Computed values

zinc-blende GaAs (F-43m), Na on Ga's site, charge -1, spin 1/2, about C3v symmetry, nucleus: As with 4 Ga at 2.45 to 2.46 Å, 3.59 Å from the atom with the most spin, mean of 3 alike / PBEsol on HSE06 geometries / quadrupole coupling eQVzz/h of ⁷⁵As: 4.80 MHz / net spin on the atom (in its Voronoi cell): 0.044 electrons